* Lu2PdC3 (space group P4/nmm): r²SCAN, with a core hole average Pd 3d5/2 binding energy (core-hole method) 336.57 eV, maximum Pd 3d5/2 BE difference between sites 0.00 eV